Computed values

DFT (r2SCAN) run on ScO2 [C2/m, #12] finished: density = 4.03 g/cm³, energy relative to competing phases = 72 meV/atom
DFT (r2SCAN) run on Hf3TiN2 [Pm, #6] finished: density = 11.60 g/cm³, E_coh per atom = 6.91 eV/atom, DOS(EF) = 0.41 per eV per atom
DFT (r2SCAN) run on Ag16Cu8RhP7Se32 [P1, #1] finished: density = 5.74 g/cm³, energy relative to competing phases = 36 meV/atom, E_coh per atom = 3.09 eV/atom
r²SCAN+rVV10 run on WMo3Sb4O4F36 [P1, #1] finished: density = 4.17 g/cm³, energy relative to competing phases = 4 meV/atom, E_coh per atom = 4.25 eV/atom
r²SCAN+rVV10 run on Cd2SiS4 [I-42m, #121] finished: density = 3.73 g/cm³, energy relative to competing phases = 7 meV/atom, E_coh per atom = 3.61 eV/atom
DFT (r2SCAN) run on Ba4Nb2O9 [P-62m] finished: density = 5.61 g/cm³, E_coh per atom = 6.24 eV/atom
DFT (r2SCAN) run on Si2BP [I-42d, #122] finished: density = 2.67 g/cm³, energy relative to competing phases = 38 meV/atom, E_coh per atom = 4.93 eV/atom
DFT (r2SCAN) run on LaMg4Al2 [Cmmm] finished: density = 2.90 g/cm³, energy relative to competing phases = 24 meV/atom, E_coh per atom = 2.77 eV/atom, DOS(EF) = 0.43 per eV per atom